First-principles data

PBE predicts that Pb2P2O7 (P21/c) (remark: doubtful) has a conduction-band effective mass of 0.86 m₀. PBE gives PtNi3Ge4 (Pm) a density of electronic states g(E) within roughly 0.2 eV on either side of the Fermi level of 0.342 states/eV per atom, a VRH shear modulus G of 60.06 GPa and an isotropic Young's modulus in the Voigt–Reuss–Hill (VRH) scheme of 157.0 GPa. PBEsol predicts that double perovskite Ba2ScTaO6 (Fm-3m) (remark: doubtful) has a harmonic average of the effective mass of holes over crystal directions of 1.303 m₀. PBE predicts that La2TiBiO6 (R3) has a net magnetization of 0.10 Bohr magnetons per atom. r²SCAN predicts that AlN ((0001) biaxial strain, ε = +1.5%) has an out-of-plane strain normal to (0001) of -0.852 %. PET-MAD-S 1.6 (machine-learned potential) predicts that SnGeAs2 (I-42d) (remark: doubtful: it relaxed to a cell whose proportions differ from the given one's by over 8%) has a cell volume per atom of 25.6 A^3/atom. r²SCAN gives Mn2Te3O9 (P63/m) a maximum local spin moment of 3.850 μ_B. PET-OMat-S (machine-learned potential) gives InGaSTe (Pm) a cell volume per atom of 30.8 A^3/atom.